- MnFeAlB$_{2}$ [Amm2, #38]: r2SCAN formation energy -0.36 eV per atom
- Cs$_{2}$TlPuBr$_{6}$ [Pmmn, #59]: r²SCAN+U nearest neighbours (Pu–Br) 2.86 Å, nearest neighbours (Tl–Br) 3.23 Å, nearest neighbours (Cs–Br) 3.70 Å
- KCuInCl$_{6}$ [C2, #5]: r²SCAN with spin–orbit coupling orbital moments (spins along [0.77 0 1], Cu) 0.026 μB, orbital moments (spins along b, Cu) 0.026 μB
- La$_{4}$Bi$_{2}$TeSe [P2/m, #10]: r²SCAN+rVV10 band centre from the Fermi level (filled shells, Bi 6p) -2.29 eV, electrons per atom (filled shells, Te 5s) 1.6, band centre from the Fermi level (filled shells, Te 5s) -12.19 eV, electrons per atom (filled shells, Te 5p) 4.4, band centre from the Fermi level (filled shells, Te 5p) -4.00 eV, electrons per atom (filled shells, Se 4p) 4.6
- AgBiPdF$_{6}$ [P4$_{2}$nm, #102]: r²SCAN shifted to the HSE06 gap refractive index at 589 nm (across c) 1.80, refractive index at 589 nm (along c) 1.82
- CsPaSe2 [P21/m]: r²SCAN+rVV10 band centre from the Fermi level (filled shells, Se 4p) -3.78 eV
- Ni2RhCu [Pmmm]: r2SCAN nearest neighbours (Ni–Ni) 2.49 Å, nearest neighbours (Ni–Cu) 2.53 Å, nearest neighbours (Rh–Cu) 2.54 Å
- Ba$_{2}$ZnSi$_{2}$S$_{7}$ [C2/c, #15]: r²SCAN+rVV10 hole mass (at 2° from a) 1.1 m_e, hole mass (at 2° from the normal to the ab plane) 1.1 m_e, hole mass (along b) 2.9 m_e
- YMg2Zn10 [Fmmm]: r2SCAN field gradient Vzz (Y) 2.56 ×10²¹ V/m², field gradient's asymmetry (Y) 0.28, field gradient Vzz (Mg) 0.81 ×10²¹ V/m², field gradient's asymmetry (Mg) 0.48, quadrupole coupling size (Mg) 3.91 MHz, highest NQR line (Mg) 1.13 MHz
- MnCO3 [P2/c]: HSE06 calculated least direct gap 5.37 eV
- TlMgTiBr$_{6}$ [Cc, #9]: r²SCAN+U+rVV10 mean electron effective mass 8.20 electron masses
- Y6RhSe5 [C2/m]: r2SCAN nearest neighbours (Y–Rh) 2.72 Å, nearest neighbours (Y–Se) 2.91 Å
- Nb$_{5}$Se$_{4}$ [I4/m, #87]: r2SCAN bulk modulus 122 GPa
- La$_{2}$MgIr$_{2}$ [C2/c, #15]: r2SCAN nearest neighbours (Ir–Ir) 2.68 Å, nearest neighbours (Mg–Ir) 2.74 Å, nearest neighbours (La–Ir) 2.93 Å
- Rb$_{2}$CuCl$_{3}$F [Amm2, #38]: r²SCAN+rVV10 distance to the next valence band of its spin 0.59 eV
- NbVMn$_{2}$ [P4/mmm, #123]: r2SCAN (remark: metallic, and in good metals electrons carry most of the heat) bulk over shear modulus 1.56, longitudinal sound speed 4.67 km/s, transverse sound speed 2.74 km/s, mean sound speed 3.04 km/s, Debye temperature 372 K, minimum lattice thermal conductivity 0.95 W/(m K)
- NiPdPt$_{4}$ [P4/mmm, #123]: r2SCAN absorption of a small sphere in water (400 to 700 nm) 13 μm²/μm³, absorption of a small sphere in water (700 to 1350 nm) 2.4 μm²/μm³
- VNiPt [Imm2]: r2SCAN elastic constant (C44) 153 GPa, elastic constant (C55) 71.4 GPa, elastic constant (C66) 155 GPa
- La$_{5}$Pt$_{2}$O$_{12}$ [C2/m, #12]: r2SCAN sizes of spin moments (with spin-orbit coupling, Pt) 0.14 μB, net spin moment (with spin-orbit coupling) 0.80 μB per formula unit
- YSc2Ga2 [P4/mbm]: r2SCAN volume 22.0 Å³ per atom
- V$_{4}$Mo$_{3}$Al [P4/mmm, #123]: r2SCAN quadrupole coupling size (Al) 0.568 MHz, highest NQR line (Al) 0.170 MHz
- LiNpZrSe$_{4}$ [Imma, #74]: r²SCAN+rVV10 nearest neighbours (Li–Se) 2.54 Å, nearest neighbours (Zr–Se) 2.68 Å, nearest neighbours (Np–Se) 2.89 Å
- Hf$_{2}$Al$_{3}$ [P4/m, #83]: r2SCAN nearest neighbours (Hf–Al) 2.78 Å, nearest neighbours (Al–Al) 2.83 Å
- Sr$_{8}$Fe$_{2}$Ru$_{2}$O$_{13}$ [C2/m, #12]: HSE06 calculated band gap 2.13 eV
- Na$_{3}$Pm$_{2}$(BO$_{3}$)$_{3}$ [Amm2, #38]: r²SCAN shifted to the HSE06 gap (remark: 4f levels left out) onset of direct absorption at 1 per μm 6.13 eV, calculated onset above band gap 0.61 eV, onset of direct absorption at 10 per μm 7.25 eV, direct absorption at 589 nm 0.00 per μm, efficiency of an ideal solar cell 0.5 μm thick by direct absorption 0.0 %
- ZrNi5Sb [P4/mmm]: r2SCAN colour CIELAB (L*) 85, colour CIELAB (a*) 0.00, colour CIELAB (b*) 5, colour CIELAB (C*) 5
- NiCo2F6 [P42/mnm]: r²SCAN+U energy above hull 0.0 meV/atom, density 4.66 g/cm³
- Sr$_{2}$SnN$_{2}$ [Cmce, #64]: r2SCAN colour CIELAB (L*) 56, colour CIELAB (a*) -1, colour CIELAB (b*) -8, colour CIELAB (C*) 8
- VMn2Zn [P4/mmm]: r2SCAN volume 13.7 Å³ per atom
- SrPtF5 [C2/c]: r2SCAN reflectance (450 nm) 27 %, reflectance (550 nm) 28 %, reflectance (633 nm) 34 %, reflectance (650 nm) 34 %
- Rb2ThI2Cl4 [I4/mmm]: r²SCAN+rVV10 mean electron effective mass 17.00 electron masses
- K$_{3}$Tl$_{3}$MnBr$_{8}$ [R$\bar{3}$m, #166]: r²SCAN+U+rVV10 field gradient Vzz (Mn) -0.009 ×10²¹ V/m², field gradient's asymmetry (Mn) 0.00, quadrupole coupling size (Mn) 0.068 MHz, highest NQR line (Mn) 0.021 MHz